A Ba(Ga)[0] center (site 2 of 5) in Ga7InBa2 in P-4m2 (30-site supercell, all Δμ = 0 relative to the elemental phases) was studied in DFT (PBEsol), where its ΔEf equals 1.62 eV.

Within DFT (r2SCAN), a V(Sc)[0] center in Ga2ScYN4 in P2/m (32-site supercell, all Δμ = 0 relative to the elemental phases) is found to have a ΔEf of 8.95 eV.

Within DFT (r2SCAN), a V(Sc)[0] center (site 1 of 3) in GaSc5N6 in C2/m (36-site supercell, all Δμ = 0 relative to the elemental phases) is found to have a ΔEf of 9.99 eV.

Within r2SCAN+SOC, a neutral Ag vacancy in Hf2Pd3Ag in P4mm (24-atom cell, from the pure elements) (remark: doubtful: it includes the strain energy of another functional's geometry) is found to have a ΔEf of 1.61 eV.

Within DFT (r2SCAN), a Mg(In)[0] center in InPd3Mg4 in P4/mmm (32-site supercell, all Δμ = 0 relative to the elemental phases) is found to have a ΔEf of 0.25 eV.

Within hybrid DFT (HSE06), a Vac(V)[0] center (site 1 of 5) in IrMoV14 in P4/mmm (32-site supercell, all Δμ = 0 relative to the elemental phases) (remark: doubtful: it includes the strain energy of another functional's geometry) is found to have a ΔEf of 3.19 eV.

Within SevenNet-0 (machine-learned potential), a Sb(In)[0] center (site 7 of 8) in In8P7Sb in R3m (48-site supercell, all Δμ = 0 relative to the elemental phases) is found to have a ΔEf of 0.71 eV.

Within hybrid DFT (HSE06), a V(Pd)[0] center (13-fold site) in Pd2TiHf3 in P4mm (24-site supercell, all Δμ = 0 relative to the elemental phases) (remark: doubtful: it includes the strain energy of another functional's geometry) is found to have a ΔEf of 2.85 eV.